First-principles data

r2SCAN+rVV10 with HSE06 band edges run on P4/nmm LaCuOS(001) on Cmc21 SrBi2Ta2O9(100) finished: valence band step from SrBi2Ta2O9 to LaCuOS = 2.53 eV, conduction band step from SrBi2Ta2O9 to LaCuOS = 1.65 eV
r2SCAN+rVV10 with HSE06 band edges run on P63/mmc WSe2 (0001) deposited on P63/mmc MoSe2 (0001), fit 2 finished: valence band step from MoSe2 to WSe2 = 0.235 eV, conduction band step from MoSe2 to WSe2 = 0.249 eV [expt.: the interface of WSe2 with MoSe2: valence band offset = 300 meV, or 0.3 eV (WSe2's edge is the higher, monolayer heterobilayer, valence band edge at K, sub-micrometer ARPES)]
r2SCAN+rVV10 with HSE06 band edges run on F-43m GaN (111)A deposited on P63mc AlN (0001)B finished: valence band step from AlN to GaN = 1.22 eV, conduction band step from AlN to GaN = -1.42 eV [expt.: the interface of AlN with GaN (wurtzite): valence band offset = 0.7 eV (in size, 300 K); the interface of AlN with GaN (zincblende): conduction band offset = 1.4 eV (in size, at Gamma point)]
r2SCAN+rVV10 with HSE06 band edges run on Fm-3m NaF (100) deposited on Fm-3m MnS (100) finished: valence band step from MnS to NaF = -4.11 eV, conduction band step from MnS to NaF = 1.90 eV